Computed values

r2SCAN meta-GGA run on Mn₂CsP₂ [No. 139] finished: slope of ln(magnetic moment) vs. ln(volume) = 0.34, bulk modulus of elasticity = 30.0 GPa
r2SCAN meta-GGA run on AuCuNa₄P₂ [No. 12] finished: volume = 20.2 A^3/atom
r2SCAN meta-GGA run on BaMg9Al2 [I41/amd] finished: first-neighbor distance r(Mg–Al) = 2.93 Å, first-neighbor distance r(Ba–Mg) = 3.79 Å
HSE06 hybrid DFT run on Pa₂CCl₂ [No. 166] finished: calculated energy gap = 0.00 eV
r2SCAN meta-GGA run on Sn₄La₃Ba₂ [No. 14] (remark: metallic, and in good metals electrons carry most of the heat) finished: Pugh's ductility index (B/G) = 1.64, longitudinal sound velocity = 3.59 km/s, transverse wave speed cT = 2.08 km/s, Debye sound velocity vD = 2.31 km/s, TD = 207 K, lower limit of lattice thermal conductivity = 0.39 W/mK
r2SCAN+rVV10 shifted to the HSE06 gap run on ordered TcSe₀.₅S₁.₅ [No. 2] finished: calculated absorption onset relative to the band gap = 0.11 eV, absorption threshold for vertical transitions at α = 10 μm⁻¹ = 1.96 eV, absorption coefficient at 589 nm from direct transitions = 23 per μm, photovoltaic efficiency limit of a 0.5 μm film from direct optical transitions = 29.7 %
r2SCAN meta-GGA run on Pt5Ag [Cmmm] finished: DOS at EF with SOC = 1.04 per eV per atom
r2SCAN meta-GGA run on CdSrAsF [No. 129] finished: Vzz(Sr) = 3.70 ×10²¹ V/m², EFG asymmetry (Sr) = 0.00, abs(CQ) for Sr = 27.3 MHz, maximum strontium nuclear quadrupole resonance (NQR) frequency = 4.55 MHz, Vzz(Cd) = -2.26 ×10²¹ V/m², EFG asymmetry (Cd) = 0.00